Calculated properties

Ti5As2S (Pbam) by r2SCAN meta-GGA → mean Ti Bader volume 11.5 Å³, mean As Bader volume 23.5 Å³, mean S Bader volume 20.1 Å³